DFT results

HSE06 run on Ge vacancy near the interface of SiO2 on relaxed Si0.75Ge0.25(001), 7.9 Å into the Si0.75Ge0.25 from interface 1, at a site bonded to 1 Ge + 3 Si (remark: one site in one model) finished: net magnetic moment (spin only) in charge state -1 = 1 μB, R_min(Si-Si) across the vacancy (charge -1) = 2.84 Å, largest atomic Hirshfeld spin population, on Si, charge state -1 = 0.45 μB